Calculated properties

LAK gives SnNb3S6 (P6_3/mcm) (r2SCAN-optimized geometry) a Fermi velocity averaged over the Fermi surface of 3.85 ×10⁵ m/s. r²SCAN with spin–orbit coupling predicts that epsilon-NiIn (P6/mmm) (r2SCAN structure) has a Fermi velocity averaged over the Fermi surface of 7.09 ×10⁵ m/s. LAK predicts that Nb3Si2 (P4/mbm) (r2SCAN structure) has a Fermi velocity averaged over the Fermi surface of 4.49 ×10⁵ m/s. r²SCAN with spin–orbit coupling predicts that Y5Ge3C (P6_3/mcm) (r2SCAN-optimized geometry) has a Fermi velocity averaged over the Fermi surface of 2.25 ×10⁵ m/s. HSE06 gives Y2Pd2In (P4/mbm) (r2SCAN-optimized geometry) a Fermi velocity averaged over the Fermi surface of 5.50 ×10⁵ m/s. LAK predicts that YRu2Si2 (I4/mmm) (r2SCAN-optimized geometry) has a Fermi velocity averaged over the Fermi surface of 5.99 ×10⁵ m/s. LAK gives Ca2Ni3Ge2 (Pmma) (r2SCAN-relaxed structure, b < c < a) a Fermi velocity averaged over the Fermi surface of 3.44 ×10⁵ m/s. PBEsol predicts that Cu4Al (P213) (r2SCAN structure) has a Fermi velocity averaged over the Fermi surface of 5.50 ×10⁵ m/s.